Computed values

At the HSE06+D3 level, Mg2In2S3Te2 (No. 164) shows a D_calc of 4.447 g/cm^3, an average nearest-neighbor distance of 2.558 angstrom, a unit-cell parameter a of 4.047 angstrom, a unit-cell parameter c of 16.57 angstrom and an avg. 1NN shell distance (In site) of 2.373 angstrom.
At the HSE06+D3(BJ) level, N2S3O2 (No. 15) shows a calculated smallest direct gap of 2.283 eV.
At the GW (G0W0@HSE06) level, Cd3PbSeTe3 (No. 156) shows a calculated smallest direct gap of 1.580 eV.
According to M06-HF, MgHg2S3 (No. 44) has a calculated electronic band gap of 6.08 eV.
According to HSE06 hybrid DFT, SrCa7Ni4 (No. 1) (+4.5% biaxial strain parallel to (100)) has a volume per atom of 32.1 Å³ per atom.
At the r2SCAN meta-GGA level, Mn2Co3Si (No. 164) shows a density of electronic states g(E) within roughly 0.2 eV on either side of the Fermi level of 0.297 states/eV per atom, a spin polarization ratio near the Fermi energy of 97.79 % and a maximum spin magnetic moment on a single atom of 3.137 μ_B.
At the GGA-PBEsol level, barium orthosilicate (No. 11) (-2.4% biaxial strain parallel to (100)) shows a calculated smallest direct gap of 4.678 eV.
At the GGA-PBEsol level, TaMnIr2 (No. 47) (pressure: 4 GPa) (remark: not the ground state) shows a calculated electronic band gap of 0.00 eV.
At the DFT-LDA level, MgTiFe4 (No. 216) shows a ΔEf of -0.21 eV/atom.
According to rigid-ion Morse (force field), BaCaAl2O5 (No. 8) (remark: without LO-TO splitting) has a highest phonon wavenumber at q = 0 (without LO–TO splitting) of 937 cm⁻¹.
At the GGA-PBEsol level, Ga5PSb4 (No. 82) (pressure: 3 GPa) shows a shear modulus (VRH average) of 36.07 GPa, a Young's modulus (Voigt–Reuss–Hill average) of 92.53 GPa, a second-order elastic constant C11 of 111.6 GPa, a second-order elastic constant C12 of 46.48 GPa and a second-order elastic constant C13 of 54.39 GPa.
At the HISS level, K2Li2HfS4 (No. 12) (remark: doubtful) shows a harmonic average of the effective mass of holes over crystal directions of 0.733 m_e.
According to r2SCAN meta-GGA, Mg2ScWO6 (No. 146) (R3 site ordering, fraction of unlike pairs = 75%) has a density of electronic states g(E) within roughly 0.4 eV on either side of the Fermi level of 0.558 states/eV per atom and a relative energy vs. the R3 ordering with 100% heteroatomic pairs of 7.631 meV per atom.
According to HSE06 hybrid DFT, KRhSe2 (No. 166) has a me* of 0.32 m_e.
At the MGGAC level, Cu2HgGeS4 (No. 40) shows a density of electronic states g(E) within roughly 0.4 eV on either side of the Fermi level of 0.332 states/eV per atom.
According to DFT-LDA, In2B4PSb5 (P3m1) (-0.75% biaxial strain in the (0001) plane) has a density of electronic states g(E) within roughly 0.4 eV on either side of the Fermi level of 0.334 states/eV per atom.
According to GGA-PBEsol, Hf2CrSi2 (C2/m) has a volume per atom of 15.8 Å³ per atom.
At the GGA-PBEsol level, Ga3Al2P2Sb3 (No. 119) shows a second-order elastic constant C33 of 94.98 GPa, a second-order elastic constant C44 of 43.98 GPa, a polycrystalline Poisson's ratio ν (Hill average) of 0.262, a Vickers hardness (empirical model) of 5.358 GPa, a polycrystalline longitudinal sound velocity of 4.915 km/s and a polycrystalline transverse sound velocity of 2.790 km/s.
At the HSE06 hybrid DFT level, VTaMoIr (No. 216) shows a bulk modulus B0 of 278 GPa.
At the HSEsol level, Sn4Ta4TeSe3 (No. 107) shows a density of electronic states g(E) within roughly 0.4 eV on either side of the Fermi level of 0.337 states/eV per atom.
According to PET-OMat-S+D3(BJ) (machine-learned potential), Ag2ZnSiTe4 (I-4) has a wavenumber of the lowest-lying optical phonon at the Brillouin zone centre (negative if imaginary) of 14.80 cm⁻¹.
According to MS-PBEl, Al2RuCu2 (No. 139) (using the Al2CoCu2 cell parameters) has a density of electronic states g(E) within roughly 0.2 eV on either side of the Fermi level of 0.278 states/eV per atom.
At the GGA-PBEsol level, BaSrSi4 (P2/m) shows a density of electronic states g(E) within roughly 0.2 eV on either side of the Fermi level of 0.276 states/eV per atom.
At the HSE06 hybrid DFT level, Rh4CuNiAl6 (No. 12) shows a Debye temperature from elastic constants of 485.7 K.
According to HSE06 hybrid DFT, ZnSnCl6 (P3) has a ΔEf of -0.97 eV/atom.
At the PET-OMAD-S (machine-learned potential) level, In4PAsSb2 (No. 39) shows a ΔEf of -0.12 eV/atom.
According to PET-OMat-S (machine-learned potential), Cd3HgZn4Se8 (R3m) has a second-order elastic constant C44 of 17.69 GPa, a polycrystalline Poisson's ratio ν (Hill average) of 0.319, a polycrystalline longitudinal sound velocity of 3.666 km/s, a polycrystalline transverse sound velocity of 1.891 km/s and a Debye temperature from elastic constants of 210.6 K.
According to r2SCAN meta-GGA, MgPb2SnS4 (C2/m) has a polycrystalline transverse sound velocity of 2.292 km/s and a Debye temperature from elastic constants of 263.2 K.
According to MACE-MPA-0 (machine-learned potential), In2Al2PAs3 (Cmm2) (+1.5% biaxial strain in the (001) plane) has an E(ε) − E(0) of 2.431 meV per atom and a mean in-plane normal stress in the tension-positive convention of 1.020 GPa.
At the PBEsol+SOC level, Sc4Ru (No. 166) shows a density of electronic states g(E) within roughly 0.2 eV on either side of the Fermi level of 1.135 states/eV per atom.
At the r²SCAN+D3(BJ) level, C2Br3N (No. 14) (pressure: 1.5 GPa) shows a me* of 2.07 m_e.
At the r2SCAN meta-GGA level, GaBiV2O8 (P-1) shows a me* of 2.31 m_e.